Calculations on Zr3Se2 (I4/mmm) with LDA yield a density of states N(E) averaged over approximately EF ± 0.4 eV of 0.605 states/eV per atom.
Calculations on InOsO4 (P2_1/c) with optPBE-vdW yield a density of states N(E) averaged over approximately EF ± 0.4 eV of 0.581 states/eV per atom, a DOS spin polarization near EF of -7.01 % and a largest local magnetic moment (spin contribution) of 0.540 Bohr magnetons.
Calculations on FeCo (R-3m) with r²SCAN yield a density of states N(E) averaged over approximately EF ± 0.4 eV of 0.426 states/eV per atom, a DOS spin polarization near EF of -37.26 %, a maximum zone-centre vibrational frequency of the computational cell of 281.0 cm-1 and a largest local magnetic moment (spin contribution) of 3.099 Bohr magnetons. Measurements on Fe0.5Co0.5 (B2, Pm-3m) find an ordered moment of 3 μB (for Fe, ordered alloy, approximate value, polarised neutron diffraction).
With vdW-DF3-opt2, we obtain for In6N2P2SbAs (P1) a density of states N(E) averaged over approximately EF ± 0.4 eV of 0.086 states/eV per atom.
With LDA, we obtain for Zn2CaSi2 (I4/mmm) a density of states N(E) averaged over approximately EF ± 0.4 eV of 0.220 states/eV per atom.
With HSEsol, we obtain for Ga2Ag2Y (Fmmm) a density of states N(E) averaged over approximately EF ± 0.4 eV of 0.407 states/eV per atom.
With MS-B86bl, we obtain for Pt3Ir6ZrHf2 (C2/m) (under biaxial strain of +1.5% in the (001) plane) a density of states N(E) averaged over approximately EF ± 0.4 eV of 0.500 states/eV per atom, an elastic strain energy of 13.05 meV/atom and a mean in-plane stress σ∥ (positive = tensile) of 8.853 GPa.
Calculations on In4Hg4Sr3Ba (Pm) (in the BaSr3Zn4In4 lattice) with r²SCAN yield a density of states N(E) averaged over approximately EF ± 0.4 eV of 0.442 states/eV per atom.
Calculations on PtNiCo2La2As4 (C222) with r²SCAN yield a density of states N(E) averaged over approximately EF ± 0.4 eV of 0.486 states/eV per atom, a DOS spin polarization near EF of -12.74 % and a largest local magnetic moment (spin contribution) of 1.529 Bohr magnetons.
With BLYP, we obtain for RuNiNb4 (P2/m) a density of states N(E) averaged over approximately EF ± 0.4 eV of 1.119 states/eV per atom.
Calculations on WHfO4 (I4_1md) with vdW-DF-C09 yield a density of states N(E) averaged over approximately EF ± 0.4 eV of 0.373 states/eV per atom.
With GGA-PBEsol, we obtain for Ga3IrFeTi3 (P-6) a density of states N(E) averaged over approximately EF ± 0.4 eV of 0.561 states/eV per atom, a VRH shear modulus G of 76.99 GPa, a VRH-averaged elastic modulus E of 198.7 GPa, a maximum zone-centre vibrational frequency of the computational cell of 302.5 cm-1, a mixing enthalpy with respect to P-62m Ti3Ir2Ga3 and P-62m Ti3Fe2Ga3 of -12.26 meV/atom and a Hill-averaged Poisson ratio of 0.290.